First-principles data

Ti2Mo5S13 [R3] by r2SCAN => volume 18.1 Å³ per atom
Pr2O2Te [I4/mmm] by the free ion's multiplets => theoretical free-ion effective moment per f ion at 300 K 3.6 μ_B
NaOH [P21] by r²SCAN+rVV10 => ΔH_f -1.48 eV atom⁻¹; vs measured: NaOH (Cmcm): formation enthalpy -427 kJ/mol (298 K)
BaZn [Pm-3m], (221) slab by PBE => E_vac − E_F 2.45 eV
Zr2CBr2 MXene by rev-vdW-DF2 => net magnetization 0.00 μ_B/atom
BaSrO2 [P4mm] by r2SCAN => ΔH_f -2.83 eV atom⁻¹
LiBiWO6 [P312] by r²SCAN+rVV10 => net magnetization 0.00 μ_B/atom
CoNiGa2Ge [P3m1] by r2SCAN => ΔH_f -0.25 eV atom⁻¹
Zn2TeSe [P-4m2] by vdW-DF-cx => net magnetization 0.00 μ_B/atom
wolframite-type ScNbO4 by NEVPT2 => vertical excitation energy to the ⁴T2 state of Cr(III) 1.78 eV, ⁴A2→⁴T1(F) transition energy of Cr³⁺ 2.79 eV
gamma2′-AuCd, (100) slab by r2SCAN => E_vac − E_F 4.56 eV
HfNF [Pbcm] by TASK => theoretical E_g^dir − E_g (TASK) 0.30 eV
HfO2: polar orthorhombic HfO2 with 1 N, 1 Y and 1 H added, and 1 Hf and 1 O removed, in charge state −1, structure 57269b by our DFT code (PBEsol) => energy referenced to the starting point -0.68 eV
Rb2AgRhCl6 [P-3m1] by r²SCAN+rVV10 => ΔH_f -1.46 eV atom⁻¹
InP (dopant: Ca, doping level: 1.5×10¹³/cm³, strain: +0.6%) by VASP (PBEsol) (remark: the next with an even envelope) => next-level splitting 19.1 meV
Zn3Te2I2 [I-42d] by r²SCAN+rVV10 => ΔH_f -0.59 eV atom⁻¹